Simulation summary

formula, symmetry, system, method, remark, base-10 logarithm of the permeability in atoms per meter per second at 100 °C, base-10 logarithm of the permeability in atoms per meter per second at 400 °C, base-10 logarithm of the permeability in atoms per meter per second at 800 °C
Ta, "Im-3m, cubic", "Br interstitial migration, exposed to HBr and H2 at 1 bar each, extrapolated from infinite dilution, ignoring compound formation", r2SCAN+rVV10 + harmonic transition-state theory on rescaled r2SCAN geometries and vibrations, not checked against measurements, -48.9, -19.7, -6.1